At the vdW-DF-cx level, a neutral Al-on-W antisite in W2Al5 [P4/mbm] (42-atom cell, W-rich) (remark: doubtful: it includes the strain energy of another functional's geometry) shows a formation energy of 0.10 eV.
At the r2SCAN level, V<sub>As</sub><sup>0</sup> in BaCrNiAs<sub>2</sub> [I-4m2] (25-atom supercell, referenced to the pure elements) (remark: doubtful) shows a formation energy of 2.88 eV.
According to r2SCAN, V<sub>Ti</sub><sup>0</sup> (site 1 of 2) in Cu<sub>2</sub>Ti<sub>3</sub>O<sub>8</sub> [C2/m] (26-atom supercell, referenced to the pure elements) (remark: not the ground state) has a formation energy of 12.61 eV.
According to PBEsol, a neutral Ni-on-Pt antisite in Co2PtNi2Al3 [Cmmm] (32-atom cell, from the pure elements) has a formation energy of 0.37 eV.
According to r2SCAN, V<sub>Y</sub><sup>0</sup> in rock-salt YSe (supercell of 32 atoms, under selenium-rich conditions) has a formation energy of -3.58 eV.
According to HSE06, Se<sub>Ag</sub><sup>0</sup> (site 2 of 3) in Ag<sub>5</sub>SnSe<sub>6</sub> [C2/m] (36-atom supercell, referenced to the pure elements) (remark: doubtful: it includes the strain energy of another functional's geometry) has a formation energy of 0.32 eV.
At the HSE06 level, a neutral Cd interstitial in Mg2CdZn5O8 [R3m] (48-atom cell, from the pure elements) shows a formation energy of 3.85 eV.
According to r2SCAN, V<sub>Ge</sub><sup>0</sup> (site 3 of 7) in SnGe<sub>13</sub> [Imm2] (supercell of 28 atoms, under tin-rich conditions) (remark: doubtful: a label or description may not fit the structure that was computed) has a formation energy of 2.13 eV.
At the vdW-DF level, V<sub>S</sub><sup>0</sup> in ordered MgS<sub>0.25</sub>Te<sub>0.75</sub> [Pmm2] (32-atom supercell, referenced to the pure elements) (remark: doubtful: it includes the strain energy of another functional's geometry) shows a formation energy of 4.56 eV.
At the PET-OMat-S (machine-learned potential) level, N<sub>i</sub><sup>0</sup> in NbAu<sub>2</sub>Zn<sub>3</sub> [P4/mmm] (24-atom supercell, referenced to the pure elements) shows a formation energy of -0.39 eV.
According to SevenNet-0 (machine-learned potential), V<sub>Si</sub><sup>0</sup> in Co<sub>3</sub>Si [Fm-3m] (supercell of 32 atoms, under cobalt-rich conditions) has a formation energy of 1.73 eV.
According to PBEsol, a neutral Cu vacancy in chalcopyrite CuGaTe2 [I-42d] (32-atom cell, from the pure elements) has a formation energy of 0.33 eV.
According to HSE06, Sb<sub>As</sub><sup>0</sup> in ordered AlAs<sub>0.25</sub>Sb<sub>0.75</sub> [P3m1] (72-atom supercell, referenced to the pure elements) (remark: doubtful: it includes the strain energy of another functional's geometry) has a formation energy of 0.43 eV.
According to PET-MAD-S 1.6 (machine-learned potential), Pd<sub>Sn</sub><sup>0</sup> (8-fold site) in BaPdSn<sub>3</sub> [I4mm] (25-atom supercell, referenced to the pure elements) has a formation energy of 0.39 eV.
At the LDA level, Pd<sub>Rh</sub><sup>0</sup> in LaRhPdGa<sub>2</sub> [P4/nmm] (30-atom supercell, referenced to the pure elements) (remark: doubtful: it includes the strain energy of another functional's geometry) shows a formation energy of 0.05 eV.
At the PBEsol level, Cd<sub>i</sub><sup>0</sup> in ordered Cd<sub>0.75</sub>Hg<sub>0.25</sub>Se [Pm] (-1.2% equibiaxial strain in (100) ∥ {0001}_hex, supercell size: 32 atoms, pure elemental reservoirs) (remark: doubtful: a label or description may not fit the structure that was computed) shows a formation energy of 0.58 eV.